tetragonal KV$_{2}$S$_{2}$O (P4/mmm, no. 123); PBEsol+DMFT; largest lasting moment of a d shell in the paramagnet: 1.975 μB; largest instantaneous moment of a d shell: 2.401 μB